Computed values

formula; space group; case; theory; remark; result
SiO2(101) (α-cristobalite, 4.9 single silanols/nm²); -; "reaction Ga-O-H* + GaMe3 → Ga-O-GaMe2* + CH4 (next cycle's ligand exchange; following O-H* + GaMe3 → O-GaMe2* + CH4 and then O-GaMe2* + H2O → O-GaMe(OH)* + CH4 and then O-GaMe(OH)* + H2O → O-Ga(OH)2* + CH4; the grafted Ga is bonded to one O and one OH of the surface), 1.63 nm² cell"; RPBE//r2SCAN+rVV10; "r2SCAN+rVV10 missed its lab check on barriers; a higher saddle may lie on the way; a lower path may exist; the starting surface has a lower form"; "E(TS) − E(adsorbed reactants) 0.98 eV; TS energy relative to isolated reactants 0.83 eV; reverse activation barrier E_a,r with respect to the adsorbed products 1.61 eV"
clean m-HfO2(001); -; "C atom (bonded to 3 H and Al; one of 2 alike) of intact adsorbed AlMe2(OiPr), coverage 0.95 per nm²"; HSE06 ΔSCF on r2SCAN+rVV10 geometries; "its lab check passed, but had no case like this; the surface is metastable, as it has a lower form; at best metastable, as a reacted form is lower; a bond of the surface opens"; E_B(C 1s) (adsorbate-free surface E_vac = 0, calibrated to one experimental line) 288.53 eV
ordered In0.5Al0.5P; P-4m2; Y_Al; HSE; -; only stable charge state q 0.00 e